DFT results

Compound & Symmetry & Method & Result \\
\hline
Nb$_{3}$VSe$_{10}$ & P1, #1 & LDA & density of states within about 0.4 eV of the Fermi energy 0.539 states/eV per atom \\
PbSiGe$_{2}$ & Pmm2, #25 & HSE06 & Debye characteristic temperature from elastic data 287.6 K \\